Computed values

r2SCAN's bands and phonons, by Fröhlich's formula run on defect chalcopyrite CdGa2Te4 finished: larger of the electron and hole Fröhlich coupling constants, using r2SCAN phonons = 0.50
r2SCAN's bands and phonons, by Fröhlich's formula run on cubic BaSnO3 in #221 finished: larger of the electron and hole Fröhlich coupling constants, using r2SCAN phonons = 3.5